AM05 run on TiSnSr₂O₆ [P4/mmm], fixed Ba₂SnTiO₆ cell finished: calculated bandgap energy = 1.73 eV
B3LYP run on Al₂InBN₄ [P3m1] finished: calculated bandgap energy = 2.83 eV
vdW-DF-cx run on MoTaTe₄ [Pm] finished: calculated bandgap energy = 0.00 eV
LAK run on Ru₄MoNb₃ [Pmmm], at p = 5 GPa finished: calculated bandgap energy = 0.00 eV
HSE06@PBE run on AgAsO₂ [C2], +1.5% axial strain in the [001] direction finished: calculated bandgap energy = 3.55 eV
HSE06@PBE run on Mo₃WS₆Se₂ [Pmm2], shear strain of +3.6% between the [100] and [001] directions finished: calculated bandgap energy = 1.36 eV
HSE06@PBE run on Ga₂In₄P₅As [Pm], (100) in-plane biaxial strain of +1% finished: calculated bandgap energy = 0.97 eV
GW (G₀W₀@PBE) run on YNaF₄ [R-3m], +0.5% axial strain in the [0001] direction finished: calculated bandgap energy = 10.15 eV